Task: estimate the r2SCAN result for Bi2Sb2SeTe5 [Imm2] (remark: doubtful: the cell and its end members may not have kept one structure).
Answer: energy of mixing from Sb4SeTe5 and Bi4SeTe5 in the Imm2 structure -2.709 meV/atom

Task: estimate the r2SCAN+D3(BJ)-ATM result for a lithium substitutional on tantalum (site 2 of 2) in 4Hb-tantalum disulfide (substitution level 1/12).
Answer: substitution energy 2.66 eV

Q: What does HSE06 give for a (100) film of RhNi3 (about 8 Å thick ({0001} on the underlying hexagonal axes), with Fe for the outermost Ni)?
A: The density of states within about 0.2 eV of the Fermi level is 0.323 states/eV per atom, the spin polarisation near the Fermi level is -25.56 % and the largest spin moment on one atom is 3.415 μB.

In the lab, Al2S3 (α, P61) shows a band gap of 4.1 eV (300 K).
Task: estimate the PBEsol result for aluminum sulfide [R-3, No. 148].
Answer: calculated widest gap near the Fermi level 2.162 eV and calculated gap between filled and empty levels 2.162 eV

Q: What does PET-MAD-S 1.6 (machine-learned potential) give for a silicon substitutional on bismuth in Ti3Bi [Pm-3n, No. 223] (substitution level 1/8)?
A: The substitution energy is -1.06 eV.

Q: What does PBEsol give for ZrPd2O6 [P-31m, No. 162]?
A: The calculated band gap is 1.19 eV.

Q: What does HISS give for the Cs2TlVSe4(100) surface [I-42m, No. 121] (d_slab = 4.2 Å)?
A: The ionization energy is 5.78 eV.

Q: What does PBEsol give for a (110)-oriented film of Fe2CuAl3 (thickness ≈ 8 Å)?
A: The density of states within about 0.2 eV of the Fermi level is 0.801 states/eV per atom, the spin polarisation near the Fermi level is -30.68 % and the largest spin moment on one atom is 1.910 μB.